First-principles data

complexation equilibrium [Al(C₂H₅NO₂)(OH)(H₂O)₄]²⁺ + C₂H₄NO₂⁻ ⇌ [Al(C₂H₄NO₂)₂(H₂O)₂]⁺ + 3 H₂O in water, ligand, in any protonation state: glycinate; ωB97M-V/SMD//B3LYP-D4 with 12 explicit outer waters plus a DLPNO-CCSD(T) correction found without them (remark: the same calculation in ωB97M-V/SMD missed its lab check; the method's mean absolute error on like measurements is 2.3 log units); log10 K_assoc at T = 25 °C: 10.8
Hf(NEt2)4 adsorbed on dried amorphous SiO2, with strained, exposed Si and 1.4 free OH per nm², coverage 0.34 per nm², intact; r2SCAN+rVV10 (remark: one small patch, and a learned potential made the glass; the surface is metastable, as it has a lower form; at best metastable, as a reacted form is lower in r2SCAN+rVV10); minimum N-Si distance between adsorbate N and surface Si: 1.89 Å; largest change in hafnium-nitrogen bond length on adsorption: 0.355 Å; largest change in carbon-nitrogen bond length on adsorption: 0.052 Å; largest change in carbon-hydrogen bond length on adsorption: -0.018 Å
In-Ga-Zn oxide (amorphous, 5:1:3 metal atomic ratio), O atom (bonded to 3 In; 2.69 Å from the defect) at an O vacancy (charge +2; the missing O was bonded to 4 In; nearest metals In at 2.1 Å, In at 2.4 Å, In at 2.5 Å, In at 2.6 Å and Zn at 3.7 Å); HSE06 on r2SCAN geometries (remark: such values missed their lab check; a learned potential made the glass); C_Q(¹⁷O): 5.38 MHz
wurtzite aluminium nitride, nearest-neighbor O_N–C_N pair, in the q = 0 charge state; DFT (r2SCAN); Bader charge of one Al atom 1.2 Å from the defect center: 2.36 e; Bader charge of one Al atom 2.1 Å from the defect center: 2.37 e; ⟨q_Bader⟩ over 2 Al atoms at 2.5 Å from the defect centre: 2.41 e; ⟨q_Bader⟩ over 2 Al atoms at 3.0 Å from the defect centre: 2.37 e; Bader charge of one Al atom 3.3 Å from the defect center: 2.41 e; Bader charge of one N atom 3.4 Å from the defect center: -2.40 e
IrAl thermal ALD on Al/Ir-terminated IrAl(110) using sequential Ir(CH₂CHCH₂)₃, Al(N(CH₃)₂)3 and H₂ pulses, doses: 10 Pa for 2 s then 100 Pa for 10 s then 100 Pa for 10 s, with 5 s purges; a mean-field microkinetic model on rev-vdW-DF2 (worse than guessing on published processes) (remark: this model missed its lab check; the model has no sink for the precursor's carbon, so any that stays limits growth; no sign that the precursor is stable; the precursor may go on decomposing, so the real window may end far lower; the film may be impure); highest temperature of the ALD window, scanned from 50 to 400 °C: 275 °C
hydroxylated hexagonal La2O3(0001), with 10.0 OH per nm², reaction O-H* + Ta(NtBu)(NEt2)3 → O-Ta(NtBu)(NEt2)2* + HNEt2 (first ligand exchange), 1.20 nm² cell; r2SCAN+rVV10 (remark: crowded by its periodic images); transition-state interatomic distance of the H–N bond made in the reaction: 1.26 Å; transition-state interatomic distance of the Ta–O bond made in the reaction: 2.08 Å; TS bond length of the O–H bond that is cleaved: 1.28 Å; TS bond length of the Ta–N bond that is cleaved: 2.29 Å; lower limit of the transition-state imaginary frequency: 978 1/cm
rock salt GaN with Zn on 8.33% of the cation sites and Zr on 8.33% of the cation sites, stress-free, one quasi-random Ga40Zn4Zr4N48 cell; DFT (r2SCAN) (remark: not checked against measurements); unit-cell dimension a: 4.273 Å
H-atom loss on electron ionization of gaseous RuH(PF₃)₄ (products: Ru(PF₃)₄⁺ + H + 2 e⁻); r2SCAN-D4//ωB97X-D3(BJ) (remark: not checked against measurements); 0 K thermochemical threshold energy: 10.28 eV
PH on Al-terminated θ-CuAl₂(001); r2SCAN+rVV10//rev-vdW-DF2 (remark: the same calculation in rev-vdW-DF2 missed its lab check); E_f (vs. PH₃(g), H₂(g)): -1.35 eV
amorphous InGaZnO₄ generated with a cooling rate of 270 K/ps, O atom (bonded to 2 In and 2 Zn; 3.00 Å from the defect) at an O vacancy holding one H (charge -1; as H on metal; the missing O was bonded to 1 In, 1 Ga and 1 Zn; nearest metals Zn at 1.5 Å, Ga at 2.0 Å, In at 2.8 Å, In at 3.2 Å and Ga at 3.3 Å); HSE06 on r2SCAN geometries (remark: such values missed their lab check; a learned potential made the glass; it may ionize in a larger cell; metals trap two of the electrons, and in HSE06 such forms are almost never as stable as charge +1); C_Q(¹⁷O): -2.36 MHz
bare TiN(100), Si atom (in C4H12NSi; bonded to N and 2 C, and to Ti of the surface) of the adsorbed product of the step SiMe2(NMe2)2 → SiMe2(NMe2)* + NMe2*, coverage 0.86 per nm²; RPBE ΔSCF on r2SCAN+rVV10 geometries (remark: not checked against measurements; the product may have lower forms; the hole is probably overscreened in this small cell); core-level Si 2p3/2 binding-energy shift (relative to Si bonded to 2 N and 2 C in gaseous SiMe2(NMe2)2, after adding the adsorbate-free surface's work function): -3.18 eV
otherwise H-passivated Si(001)-2×1 surface, reaction SiH3CH3(g) → SiH3* + CH3* (dissociative adsorption) at neighbouring atoms of two dimers in one row (bare Si and bare Si), 2.36 nm² slab cell; transition-state theory on RPBE//r2SCAN+rVV10 (remark: r2SCAN+rVV10 missed its lab check on barriers); log₁₀ of the rate of crossing the barrier from the gas, per free site, in s⁻¹, at p = 1 Torr and T = 400 °C: -7.3; log₁₀ of the rate of crossing the barrier from the gas, per free site, in s⁻¹, at p = 1 Torr and T = 600 °C: -5.2; log₁₀ of the rate of crossing the barrier from the gas, per free site, in s⁻¹, at p = 1 Torr and T = 800 °C: -3.8; log₁₀ of the rate of crossing the barrier from the gas, per free site, in s⁻¹, at p = 1 Torr and T = 1000 °C: -2.9
Ru₇₀Ta₃₀ in the amorphous state, non-spin-polarized; DFT (r2SCAN) (remark: not checked against measurements; a learned potential made the glass); mass density, ρ: 13.65 g/cc; density of states at the Fermi level: 0.82 states/(eV atom)
β-Si₃N₄(0001) with 6.0 OH/nm² and 6.0 NH/nm², reaction Mo(CO)6 → Mo(CO)5* + CO, lateral cell area: 1.50 nm²; ωB97M-V//r2SCAN+rVV10 (remark: r2SCAN+rVV10 missed its lab check on barriers; the slab has a lower form); ETS − EIS, with the adsorbed state as initial state (IS): 1.49 eV; ΔETS (vs. separated reactants): 0.80 eV
tetragonal LaAuBi₂ (P4/nmm), crystal structure from r2SCAN; HSE06 + Boltzmann transport with a constant relaxation time (remark: the same calculation in r2SCAN missed its lab check on Hall coefficients for a constant mean free path; without dispersion, so weakly bound layers or chains may lie too far apart; may not be converged; so anisotropic that a polycrystal's value can lie far from the mean); ordinary low-field Hall coefficient RH for B ∥ a at 295 K (negative for electrons): -6.09 ×10⁻¹⁰ m³/C; low-field ordinary Hall coefficient RH at 295 K for B ∥ c: -0.972 ×10⁻¹⁰ m³/C; directionally averaged low-field Hall coefficient R0 at T = 295 K: -4.39 ×10⁻¹⁰ m³/C
hexagonal boron nitride, point defect Hf_B; r2SCAN+rVV10 with HSE06 band edges (remark: this method missed its lab check); maximum stable charge state, q_max: 1 e; lowest stable charge state: -1 e
cubic aluminium (Fm-3m), free-standing [110] NW (diameter 2.66 nm), 99-atom repeat unit, axial transport at 300 K; PBEsol on rescaled r2SCAN geometries (remark: not checked against measurements; the k-mesh may miscount a channel); Sharvin conductance: 69.1 G₀; ballistic conductance per unit cross-sectional area: 0.948 ×10¹⁵ S/m²; ballistic conductance per unit area normalised by its bulk value: 0.651; CRTA conductivity divided by the bulk value at identical τ: 0.454
the aqueous conversion of [Co(NH3)3(H2O)3]²⁺ (octahedral, quartet) to [Co(NH3)3(H2O)2]²⁺ (trigonal bipyramidal, quartet), balanced by liquid water; ωB97M-V/SMD//B3LYP-D4 with no outer waters (remark: not checked against measurements); standard-state Gibbs free energy change (25 °C): 8.3 kJ mol⁻¹
H* on Si-terminated CoSi₂(111) with CO* preadsorbed at a coverage of 3.6 nm⁻², simulation cell of 1.12 nm² in the surface plane; rev-vdW-DF2 (remark: this method missed its lab check on clean surfaces); formation energy referenced to gas-phase H₂: -0.17 eV; change in adsorption energy relative to the clean surface (positive = weaker binding): 0.18 eV
hexagonal 2H-WS₂ (P63/mmc) with S sites 2.08% occupied by N (7.7×10²⁰ dopants/cm³), layered crystal in bulk form, neutral dopant superlattice, r2SCAN+rVV10 cell parameters of the undoped host, SOC excluded; TASK on r2SCAN+rVV10 geometries (remark: not checked against measurements); change in energy with doping of the lowest level arising from valence band edge splitting: -0.699 eV; VBM spectral weight (lowest split component): 14 %; change in energy with doping of the next-to-lowest level arising from valence band edge splitting: 0.186 eV; spectral weight of the second-lowest sublevel of the split valence band edge: 82 %
ZnEt2 adsorbed on bare monoclinic HfO2(-111), associative (non-dissociative) adsorption at 0.76 nm⁻²; ωB97M-V//r2SCAN+rVV10 (remark: not checked against measurements); adsorption energy (negative if bound): -1.65 eV
adsorbed HN(CH₃)₂ on Si-terminated Mo₅Si₃(110); detailed balance with unit sticking on rev-vdW-DF2 (remark: this method missed its lab check on binding energies); log10 of the rate constant for desorption in s⁻¹ at 200 °C: 6.5; log10 of the rate constant for desorption in s⁻¹ at 300 °C: 8.4; log10 of the rate constant for desorption in s⁻¹ at 400 °C: 9.6
cyclo[C(C)CHCHCHCH]* → cyclo[C(C)CCHCHCH]* + H* on Ru(0001); r2SCAN+rVV10//rev-vdW-DF2 (remark: the same calculation in rev-vdW-DF2 missed its lab check); activation barrier relative to the adsorbed reactant: 0.84 eV
isolated neutral Nb–W diatomic system, interaction energy as a fraction of the bare internuclear repulsion, lowest state identified; scalar-relativistic r2SCAN (remark: not checked against measurements; lacks spin-orbit coupling, which matters here); screening function φ(1.8 Å): -7.6e-05; screening function φ(2 Å): -0.000164